First-principles data

Q: What does MACE-MPA-0+D3(BJ) (machine-learned potential) give for tetragonal Li2GaBS4 (I-4, tetragonal)?
A: The bulk modulus is 64 GPa.

Task: estimate the PBEsol result for tetragonal CuZrGe (I4/mmm, tetragonal).
Answer: bulk modulus 146 GPa

Task: estimate the PBEsol result for triclinic B2Al2NAs2P (P1, triclinic).
Answer: bulk modulus 130 GPa

Task: estimate the HSE06 result for rhombohedral La2Ge2S (R-3m, rhombohedral).
Answer: bulk modulus 71 GPa

Task: estimate the HSE06 result for PtCuGa2 (I-4m2).
Answer: bulk modulus 147 GPa

Task: estimate the SevenNet-l3i5 (machine-learned potential) result for trigonal CsLiPbF6 (P312, trigonal).
Answer: bulk modulus 21 GPa

Task: estimate the PBEsol result for tetragonal AgCuCdSnSe4 (I-4, tetragonal).
Answer: bulk modulus 58 GPa

Q: What does PET-MAD-S 1.6 (machine-learned potential) give for Zn2HgSe2Te (Cm)?
A: The bulk modulus is 50 GPa.

Q: What does rVV10 give for trigonal Hf2SnSSe5 (P3m1, trigonal)?
A: The bulk modulus is 35 GPa.

Task: estimate the PET-OMat-S (machine-learned potential) result for trigonal KTlS (P3m1, trigonal).
Answer: bulk modulus 12 GPa

Task: estimate the PBEsol result for tetragonal Ti2VNi (P4/mmm, tetragonal).
Answer: bulk modulus 162 GPa

Q: What does PBEsol give for orthorhombic V3MoW (Cmcm, orthorhombic)?
A: The bulk modulus is 238 GPa.

Task: estimate the PBEsol result for tetragonal MgZr2Ge (P4/mmm, tetragonal).
Answer: bulk modulus 99 GPa

Q: What does PBEsol give for hexagonal YZnGa (P63mc, hexagonal)?
A: The bulk modulus is 83 GPa.

Task: estimate the HISS result for tetragonal VRuCo2 (P4/mmm, tetragonal).
Answer: bulk modulus 310 GPa

Q: What does MACE-MPA-0+D3(BJ) (machine-learned potential) give for LiGeNO (Pmmn)?
A: The bulk modulus is 142 GPa.

Q: What does HSE06+D3(BJ) give for Sc3BrCl2I6 (Cm)?
A: The bulk modulus is 9 GPa.

Task: estimate the PET-OMat-S (machine-learned potential) result for trigonal Li3ScBi2 (P-3m1, trigonal).
Answer: bulk modulus 38 GPa

Task: estimate the EAM (force field) result for tetragonal Pd4PtAg4 (I4/mmm, tetragonal).
Answer: bulk modulus 149 GPa

Q: What does PET-MAD-S 1.6+D3(BJ) (machine-learned potential) give for Al6AsP3Sb2 (P1)?
A: The bulk modulus is 68 GPa.

Q: What does BEEF-vdW give for cubic CaLiZrIn (F-43m, cubic)?
A: The bulk modulus is 47 GPa.

Q: What does CHGNet 0.3.0 (machine-learned potential) give for MoNbO4 (P-421m) (remark: doubtful: it relaxed to a cell whose proportions differ from the given one's by over 8%)?
A: The bulk modulus is 182 GPa.

Task: estimate the r²SCAN result for orthorhombic WMoRuPt (Pmmm, orthorhombic).
Answer: bulk modulus 316 GPa

Task: estimate the PBEsol result for orthorhombic Pb4O2F2IBr (Cmm2, orthorhombic).
Answer: bulk modulus 36 GPa